DFT results

formula & symmetry & theory & remark & energy of mixing from PtCuTe4 and RhCuTe4 in the P2/m structure [meV/atom] \\
\hline
monoclinic RhPtCu2Te8 & C2/m & DFT (LDA) & doubtful: it includes the strain energy of another functional's geometry & 2.807 \\